First-principles data

crystal; case; method; remark; log10 of the net rate per site in s⁻¹ at 150 °C, ignoring competing reactions; log10 of the net rate per site in s⁻¹ at 250 °C, ignoring competing reactions; log10 of the net rate per site in s⁻¹ at 350 °C, ignoring competing reactions; log10 of the net rate per site in s⁻¹ at 450 °C, ignoring competing reactions
OH-terminated amorphous Al2O3 (7.2 OH nm⁻²); reaction O-H* + IiPr → O* and (IiPr·H)* (IiPr = 1,3-diisopropylimidazol-2-ylidene), 2.22 nm² cell, gas at 10 Pa; transition-state theory on ωB97M-V//r2SCAN+rVV10; "r2SCAN+rVV10 missed its lab check on sticking probabilities; no saddle was found; one patch of a glass that a learned potential made; the path is probably at a poor site; the product can fall back, so it assumes a further step that takes 1 s; the slab has a lower form"; -2.6; -2.0; -1.6; -2.2